[r²SCAN] tin diselenide, atomically thin sheet: EA = 5.31 eV
[GFN1-xTB (tight binding)] hcp Ru (P63/mmc), -1% biaxial strain in the (0001) plane: ΔE vs. the undeformed cell = 4.506 meV atom⁻¹, mean in-plane stress σ∥ (positive = tensile) = -5.230 GPa
[MACE-MPA-0 (machine-learned potential)] NbTa2AsO10 (Pm, #6): average volume per atom = 13.8 A^3/atom
[DFT-LDA] Ni2Co2SiGe3 (Pm, #6), -2% axial strain in the [010] direction: density of states within about 0.2 eV of the Fermi energy = 0.374 states/eV per atom, ΔE vs. the undeformed cell = 0.773 meV atom⁻¹, σ_uniaxial (tensile > 0) = -1.180 GPa
[MACE-MPA-0 (machine-learned potential)] TaNbCo6 (P4/mmm): average volume per atom = 12.2 A^3/atom
[HSE] CuC5N3H4S (P2_1, #4), at 4 GPa: computed smallest direct gap = 2.389 eV
[RPBE+D3] cesium gold copper oxide (Cs6AuCuO2) (P-6m2, #187), ε_biax = -1% in the (0001) plane: computed smallest direct gap = 1.667 eV
[PBE+D3(BJ)] InScS3, sheet, on the lattice of BiScS3: EA = 5.77 eV